Simulation summary

Within HSE06, monoclinic ordered Si0.5Ge0.5 (space group Cm, #8) is found to have a computed smallest direct gap of 1.605 eV. Within PBEsol, orthorhombic Ta3CN2 (space group Ima2, #46) is found to have a volume of 11 Å³ per atom. monoclinic Hf3Si3N8 (space group C2, #5) was studied in SevenNet-0 (machine-learned potential), where its formation energy equals -1.3 eV per atom. monoclinic NbWMoS6 (space group Cm, #8) ((010) plane strained biaxially by +3%, remaining dimensions unchanged) was studied in GFN1-xTB (tight binding), where its density of states within about 0.2 eV of the Fermi level equals 0.644 states/eV per atom, its energy relative to the unstrained cell equals 10.78 meV/atom and its mean in-plane stress, positive in tension equals 3.071 GPa.